Computed values

| Crystal | Space group | System | Functional | Magnetization M [μB per atom] |
|---|---|---|---|---|
| W2Ru7Co | #156 | shear strain of +6.75% between the [1-100] and [0001] directions | DFT (PBEsol) | 0.04 |